[DFT-r2SCAN] TaRuCN (P3m1): formation enthalpy = -0.15 eV/atom
[DFT-PBEsol] SrFe2P4O14 (#2), (001)-plane biaxial strain: -3% (remark: not the ground state; doubtful): directionally averaged hole effective mass (harmonic mean) = 1.521 m_0
[DFT-PBE] LaScTa2S8 (#8): average volume per atom = 24.6 Å^3/atom
[GFN1-xTB (tight binding)] α-Sn (Fd-3m), +1.6% uniaxial strain along [001], other dimensions held: E(ε) − E(0) = 2.118 meV atom⁻¹, uniaxial tensile stress (negative in compression) = 1.191 GPa
[DFT-PBE] La2FeTiO6 (P4/mmm): a = 5.594 Å, length of lattice vector c = 3.912 Å, theoretical density = 6.478 g/cm^3, mean nearest-neighbour distance = 2.111 Å, min. Fe–1NN distance = 1.956 Å, maximum first-shell bond length around iron = 2.019 Å
[DFT-PBE] PdCoNi2 (#187): N(E) within ~0.2 eV of EF = 1.215 states/eV per atom, mean magnitude of the group velocity on the Fermi surface = 2.800 10⁵ m/s, DOS spin polarization near EF = -70.44 %, largest single-site spin moment (m_max) = 1.835 μB
[DFT-r2SCAN] PbIn2O4 (#9) (remark: doubtful: it includes the strain energy of another functional's geometry): formation enthalpy = -1.49 eV/atom
[DFT-PBE] Fe5Co2PdNi2 (P4/mmm), +0.75% uniaxial strain along [001]: mean ε_trans = -0.312 %
[LAK] alpha-ferric oxide (#167): net magnetic moment μ = 0.00 Bohr magnetons per atom [experiment: saturation moment per atom 0.002 μB (α (hematite), in a saturating field, along perpendicular to [111], weak ferromagnetic moment of canted antiferromagnet)]
[revPBE] AgInSn (#8), (010)-plane biaxial strain: +1%: N(E) within ~0.2 eV of EF = 0.443 states/eV per atom
[DFT-PBE] Al2Ga2P3As (#6): average volume per atom = 21.7 Å^3/atom
[MACE-MPA-0 (machine-learned potential)] Zr2SSe3 (C2): average volume per atom = 35.1 Å^3/atom
[DFT-PBEsol] MgZnSn2O6 (#6), +0.5% uniaxial deformation along [010]: E(ε) − E(0) = 0.065 meV atom⁻¹, uniaxial tensile stress (negative in compression) = 0.395 GPa
[DFT-r2SCAN] NiCoO2 (R-3m) (remark: doubtful): N(E) within ~0.2 eV of EF = 0.204 states/eV per atom
[DFT-PBE] Ge3Sn (#156): N(E) within ~0.2 eV of EF = 0.171 states/eV per atom
[DFT-PBEsol] TiTa2NbCo8 (P3m1): N(E) within ~0.4 eV of EF = 1.409 states/eV per atom, DOS spin polarization near EF = -6.62 %, largest single-site spin moment (m_max) = 0.500 μB